Computed values

When a 2D form of Hf3S4SeTe (Cm) (number of layers: 2) is calculated with r2SCAN+D3(BJ)-ATM, the cleaving energy is 0.2 J/m².
When tantalum replacing niobium (Ta_Nb) in Ba2FeNbO6 (Fm-3m) (1 of 4 replaced) is calculated with r²SCAN (remark: not the ground state), the lattice parameter a is 8.115 Å, the avg. dopant–NN distance (6 neighbors) is 2.001 Å and the change in cell volume per atom is 0.045 %.
We ran MACE-MPA-0 (machine-learned potential) on the (110) surface of Ti2MnIn (P4/mmm) (8.5 Å film) and found that its surface energy γ is 1.6 J/m².
We ran r2SCAN+rVV10 on Pd substituting for Au (13-fold site) in Ni3Au4 (I4/mmm) (1 in 20) (remark: doubtful: it includes the strain energy of another functional's geometry) and found that its ΔE_sub is -0.3 eV.